Calculated properties

Formula  System  Theory  Remark  Result
elementary step HCOOH* → HCOO* + H* on EtCp-covered Ir(211) (1.6 EtCp nm⁻²)  supercell area of 1.82 nm²  r²SCAN+rVV10//rev-vdW-DF2  the same calculation in rev-vdW-DF2 missed its lab check on clean surfaces' barriers; any barrier to entering the layer is left out  ETS relative to the gas-phase reactant -1.18 eV
CH3Cl* → CH3* + Cl* on the Si-terminated Mo5Si3(110) surface  -  RPBE//rev-vdW-DF2  -  ETS relative to the gas-phase reactant 0.62 eV
Si2H6* → SiH3SiH2* + H* on acac-precovered Mo(110) (2.3 acac/nm²)  1.75 nm² cell, acac: acetylacetonate  rev-vdW-DF2  this method missed its lab check on clean surfaces' barriers; the layer has a lower arrangement that the search missed; further bonds break past the saddle  ETS relative to the gas-phase reactant -1.62 eV
the reaction Al(CH3CH(CH2)CH3)2(EtCp)* → Al(CH3CH(CH2)CH3)2* + (EtCp)* on Al-terminated Ni2Al3(10-11)  -  r²SCAN+rVV10//rev-vdW-DF2  the same calculation in rev-vdW-DF2 missed its lab check  ETS relative to the gas-phase reactant -2.02 eV
dissociation of adsorbed WOF4 into adsorbed WOF3 and F on H-covered, Si-terminated tetragonal WSi2(112) (7.2 H nm⁻²)  supercell area of 1.24 nm²  r²SCAN+rVV10//rev-vdW-DF2  the same calculation in rev-vdW-DF2 missed its lab check on clean surfaces' barriers; the barrier may be too high, as the path starts above the reactants' lowest state; the layer rearranges into a higher form than its reference, and a lower one may exist; any barrier to entering the layer is left out  ETS relative to the gas-phase reactant 0.17 eV
SiFI3* → SiI3* + F* on the Si/Ti-terminated C54-TiSi2(131) surface (lattice parameters a < b < c)  -  r²SCAN+rVV10//rev-vdW-DF2  the same calculation in rev-vdW-DF2 missed its lab check; the path may rise further; it probably has a faster way to split; only an estimate, as no saddle converged  ETS relative to the gas-phase reactant -1.89 eV
the reaction (CH3)2NNH2* → N(CH3)2* + NH2* on Ru(0001) precovered with 2.9 PF3 per nm²  1.02 nm² cell  r²SCAN+rVV10//rev-vdW-DF2  the same calculation in rev-vdW-DF2 missed its lab check on clean surfaces' barriers; any barrier to entering the layer is left out  ETS relative to the gas-phase reactant -1.78 eV
dissociation of adsorbed MoCl4 into adsorbed MoCl3 and Cl on I-covered, Si-terminated tetragonal MoSi2(112) (5.6 I nm⁻²)  supercell area of 1.24 nm²  rev-vdW-DF2  this method missed its lab check on clean surfaces' barriers; the barrier may be too high, as the path starts above the reactants' lowest state; the saddle has no imaginary mode on a rigid slab; the surface itself rearranges; the layer rearranges into a higher form than its reference, and a lower one may exist; the search may have missed a lower arrangement of the layer  ETS relative to the gas-phase reactant -0.02 eV; coverage-induced shift of the transition-state energy from its clean-surface value, both relative to the gas phase 2.63 eV
Si2Cl6* → 2 SiCl3* on Si-terminated TaSi2(10-12) with 2.6 N(CH3)2/nm² preadsorbed  supercell area of 1.53 nm²  RPBE//rev-vdW-DF2  a lower path, on which other bonds change too, may exist; only an estimate, as no saddle converged  ETS relative to the gas-phase reactant 2.27 eV; coverage-induced shift of the transition-state energy from its clean-surface value, both relative to the gas phase 0.61 eV
reaction AlH3(N(CH3)3)* → AlH3* + N(CH3)3* on Al/Ni-terminated NiAl(110) precovered with 3.0 (EtCp) per nm²  supercell area of 1.64 nm²  optB88-vdW//rev-vdW-DF2  the same calculation in rev-vdW-DF2 missed its lab check on clean surfaces' barriers; the layer rearranges into a higher form than its reference, and a lower one may exist; any barrier to entering the layer is left out; only an estimate, as no saddle converged  ETS relative to the gas-phase reactant -0.41 eV
RhCl(PF3)2* dissociation to Rh(PF3)2* + Cl* on CH3/Rh(211) with 7.9 CH3 species/nm²  supercell area of 1.78 nm²  r²SCAN+rVV10//rev-vdW-DF2  the same calculation in rev-vdW-DF2 missed its lab check on clean surfaces' barriers; the barrier may be too high, as the path starts above the reactants' lowest state; the saddle has no imaginary mode on a rigid slab; the layer rearranges into a higher form than its reference, and a lower one may exist; the search may have missed a lower arrangement of the layer; the slab's lower magnetic state isn't used  ETS relative to the gas-phase reactant -0.95 eV
reaction Si3H8* → SiH3SiH2* + SiH3* on Si-terminated IrSi(011) (axes b < a < c) precovered with 4.4 PF3 per nm²  supercell area of 1.57 nm²  RPBE//rev-vdW-DF2  further bonds break past the saddle  ETS relative to the gas-phase reactant 3.29 eV
TiBr4(ads) → TiBr3(ads) + Br(ads) on Al-terminated Al3Ti(110), CH3CH(CH2)CH3-precovered at 3.6 nm⁻²  supercell area of 1.4 nm²  rev-vdW-DF2  this method missed its lab check on clean surfaces' barriers; the layer rearranges into a higher form than its reference, and a lower one may exist  ETS relative to the gas-phase reactant 0.37 eV
MoI4* → MoI3* + I* on Cl-precovered, Si-terminated Mo3Si(110) (7.4 Cl/nm²)  supercell area of 1.35 nm²  RPBE//rev-vdW-DF2  the layer rearranges into a higher form than its reference, and a lower one may exist; any barrier to entering the layer is left out  ETS relative to the gas-phase reactant 0.90 eV
reaction Pt(CH3)3(Cp)* → Pt(CH2)(CH3)2(Cp)* + H* on Si-terminated PtSi(011) (axes b < a < c) precovered with 5.7 I per nm²  supercell area of 1.58 nm²  RPBE//rev-vdW-DF2  -  ETS relative to the gas-phase reactant 3.42 eV
reaction NiCp(NO)* → Ni(NO)* + (Cp)* on Ni/Si-terminated NiSi(111) precovered with 2.6 Si per nm²  supercell area of 1.16 nm²  rev-vdW-DF2  this method missed its lab check on clean surfaces' barriers; the path may rise further; only an estimate, as no saddle converged  ETS relative to the gas-phase reactant -0.91 eV
Si3H8(ads) → SiH3SiH2SiH2(ads) + H(ads) on Si-terminated NbSi2(10-12), N(CH3)2-precovered at 3.9 nm⁻²  supercell area of 1.53 nm²  rev-vdW-DF2  this method missed its lab check on clean surfaces' barriers; the surface itself rearranges; the layer rearranges into a higher form than its reference, and a lower one may exist; any barrier to entering the layer is left out  ETS relative to the gas-phase reactant -0.42 eV
the reaction Co(CH2CHCH2)(CO)3* → Co(CO)3* + CH2CHCH2* on Co/Si-terminated CoSi(100) precovered with 2.6 CH2CHCH2 per nm²  1.56 nm² cell  r²SCAN+rVV10//rev-vdW-DF2  the same calculation in rev-vdW-DF2 missed its lab check on clean surfaces' barriers; any barrier to entering the layer is left out; the slab's lower magnetic state isn't used  ETS relative to the gas-phase reactant -0.61 eV
reaction Co(tmeda)Cl2* → Co(CH3N(CH2)CH2CH2N(CH3)CH3)Cl2* + H* on Si-terminated CoSi2(111) precovered with 8.1 Cl per nm²  1.49 nm² cell, tmeda: tetramethylethylenediamine  RPBE//rev-vdW-DF2  the barrier may be far too high, as the path may not begin at the reactant's lowest pose; the surface itself rearranges  ETS relative to the gas-phase reactant 3.39 eV
reaction AlH3(N(CH3)3)* → AlH3* + N(CH3)3* on Al/Cu-terminated θ-CuAl2(101)  -  rev-vdW-DF2  this method missed its lab check; the barrier may be far too high, as the path may not begin at the reactant's lowest pose; it probably has a faster way to split  ETS relative to the gas-phase reactant -0.53 eV
the reaction HF* → F* + H* on Ru/Si-terminated CsCl-type RuSi(110) precovered with 14.4 F per nm²  0.97 nm² cell  optB88-vdW//rev-vdW-DF2  the same calculation in rev-vdW-DF2 missed its lab check on clean surfaces' barriers; the layer has a lower arrangement that the search missed; the surface itself rearranges; counts from the reactant's rearranged layer; the search may have missed a lower arrangement of the layer; may include a further rebuilding of the surface; the layer is metastable  ETS relative to the gas-phase reactant 1.25 eV
reaction Si2Cl6* → 2 SiCl3* on Ni-terminated δ-Ni2Si(100) (axes b < a < c) precovered with 1.9 PF3 per nm²  supercell area of 1.05 nm²  optB88-vdW//rev-vdW-DF2  the same calculation in rev-vdW-DF2 missed its lab check on clean surfaces' barriers; close to its periodic image, so may depend on the cell's size; any barrier to entering the layer is left out; only an estimate, as no saddle converged  ETS relative to the gas-phase reactant -0.62 eV